Mn$_2$NbSb (manganese niobium antimonide) (space group I4/mmm), (112) facet by DFT (r2SCAN) → specific surface energy 1.0 J/m^2
BaCdAs$_2$ (barium cadmium arsenide) (space group Imm2), (150) facet by DFT (r2SCAN) → specific surface energy 0.5 J/m^2